{"compound": "Tl2H2I3Br", "space_group": "#42", "system": "-0.5% (001) biaxial strain", "method": "DFT (LDA)", "cell volume per atom [Å³ per atom]": 28.3}
{"compound": "gadolinium orthogallate", "space_group": "#12", "method": "DFT (r2SCAN)", "cell volume per atom [Å³ per atom]": 12.8}
{"compound": "SnZnZrAg", "space_group": "#47", "method": "SOGGA", "cell volume per atom [Å³ per atom]": 18.4}
{"compound": "Al2Ga2N3As", "space_group": "#156", "system": "+2% (0001) biaxial strain", "method": "DFT (PBEsol)", "cell volume per atom [Å³ per atom]": 13.5}